Calculated properties

HSE06 gives a Ge dangling bond (backed by two Ge and one Si) with N in place of the Ge near the interface of SiO2 on relaxed Si0.25Ge0.75(001) (0.5 Å into the Si0.25Ge0.75 from interface 2) (remark: one site in one model; this method missed its lab check) an isotropic Ge-73 hyperfine coupling of the atom with the most spin (charge state -1) of -222.9 MHz.